First-principles data

Rb3PrTm2Te6 in C2/m by r2SCAN+rVV10 → energy offset between the first and second valence bands 0.00 eV
Rb2Be2Si2O7 in Pnn2 by r²SCAN → energy offset between the first and second valence bands 0.00 eV
Rb2Na3InO4 in Pnnm by r²SCAN → energy offset between the first and second valence bands 0.00 eV
CaSe2O5 in Pbcn by r²SCAN → energy offset between the first and second valence bands 0.00 eV
K3TlF4 in Amm2 by r²SCAN → energy offset between the first and second valence bands 2.76 eV
C4H14F5N2Sc in Ibam by r2SCAN+rVV10 → energy offset between the first and second valence bands 0.00 eV
NaGaSeS in Cc by r2SCAN+rVV10 → energy offset between the first and second valence bands 0.37 eV
Ba2Pt(OH)8 in Pbca by r²SCAN → energy offset between the first and second valence bands 0.00 eV
Sr(AsF6)2 in Pm-3m by r²SCAN → energy offset between the first and second valence bands 0.06 eV
KDy2Cl7 in P2_1/c by r2SCAN+rVV10 → energy offset between the first and second valence bands 0.00 eV
Y3Ag4AsS8 in R-3m by r²SCAN → energy offset between the first and second valence bands 0.10 eV
Ag2HgSnS4 in Pmn2_1 by r2SCAN+rVV10 → energy offset between the first and second valence bands 0.09 eV